- AuCuSn2 (space group P-3m1): DFT (PBEsol) bulk modulus 93 GPa
- AsP$_3$Th$_4$ (space group No. 229): DFT (r2SCAN) bulk modulus 107 GPa
- AlMn$_8$Nb$_2$Zr (space group No. 156): SevenNet-0 (machine-learned potential) bulk modulus 180 GPa
- Ga$_6$WZr (space group No. 12): PET-OMat-S (machine-learned potential) bulk modulus 111 GPa
- galena (PbS) (space group No. 225): DFT (PBE) bulk modulus 52 GPa; vs measured: bulk modulus 59.3 GPa (galena, single crystal, 298 K, from single-crystal elastic constants)
- C$_3$Si (space group No. 115): DFT (LDA) bulk modulus 295 GPa
- AsGaInN (space group No. 24): PET-OMAD-S (machine-learned potential) bulk modulus 94 GPa
- CdHg$_4$Se$_3$Te$_3$Zn (space group No. 8): SevenNet-l3i5 (machine-learned potential) bulk modulus 38 GPa
- Li4C2SO5 (space group C2): MACE-MPA-0 (machine-learned potential) bulk modulus 37 GPa
- PtPdGeSi (space group P21/m): PET-OMat-S (machine-learned potential) bulk modulus 139 GPa
- As$_2$Ga$_4$PSb (space group No. 111): DFT (PBEsol) bulk modulus 67 GPa
- CuAg2TaSe4 (space group P-42m): PET-OMat-S (machine-learned potential) bulk modulus 26 GPa
- Hf$_2$N$_8$Si$_3$Zr (space group No. 1): DFT (PBEsol) bulk modulus 159 GPa
- Hf$_2$MgO$_6$Zn (space group No. 146): DFT (PBE) bulk modulus 170 GPa
- Cu$_3$S$_3$SeTa (space group No. 160): PET-OMAD-S+D3(BJ) (machine-learned potential) bulk modulus 47 GPa
- NbSi$_4$W (space group No. 65): DFT (PBEsol) bulk modulus 208 GPa
- Nb$_3$P$_4$Ta (space group No. 5): PET-OMAD-S (machine-learned potential) bulk modulus 183 GPa
- B2SbAs (space group P-4m2): DFT (LDA) bulk modulus 123 GPa
- AgCu$_2$Sn (space group No. 63): MACE-MPA-0 (machine-learned potential) bulk modulus 87 GPa
- AlB$_4$N$_5$ (space group No. 160): PET-OMat-S (machine-learned potential) bulk modulus 306 GPa
- Fe$_8$GeSi$_6$Sn (space group No. 146): PET-OMat-S (machine-learned potential) bulk modulus 179 GPa
- AuPdSn$_8$ (space group No. 21): DFT (PBEsol) bulk modulus 65 GPa
- SbScTe$_3$ (space group No. 10): PBE+D3(BJ) bulk modulus 34 GPa
- Co$_3$Ir (space group No. 221): DFT (r2SCAN) (remark: doubtful) bulk modulus 227 GPa
- Ge$_3$N$_8$SiZn$_4$ (space group No. 1): DFT (PBE) bulk modulus 154 GPa
- Cd$_4$HgS$_5$ (space group No. 119): PET-OMAD-S (machine-learned potential) bulk modulus 60 GPa
- BaHfZn$_2$ (space group No. 123): PET-MAD-S 1.6 (machine-learned potential) bulk modulus 56 GPa
- InMo$_7$ (space group No. 229): PET-OMat-S (machine-learned potential) bulk modulus 216 GPa
- trigonal AlGaIn2Te4 (space group P3m1, trigonal): rev-vdW-DF2 bulk modulus 23 GPa
- AlCu$_6$Sn (space group No. 25): DFT (PBE) bulk modulus 120 GPa
- Ca$_6$GeN$_2$Si (space group No. 225): DFT (PBEsol) bulk modulus 61 GPa
- InGa4AlN6 (space group P3m1): PET-OMat-S (machine-learned potential) bulk modulus 161 GPa